Calculated properties

ZnCd2MgTe4 (space group R3m), ordering with R3m symmetry, 30% of pairs unlike
functional: PBEsol
me*: 0.09 m₀

calcium indate (space group R-3m)
functional: SCAN+rVV10
me*: 0.29 m₀

C17H15NS4 (space group P1)
functional: PBEsol+D3(BJ)
me*: 2.80 m₀

monoclinic gallium(III) sulfide (space group Cc)
functional: r²SCAN
me*: 0.28 m₀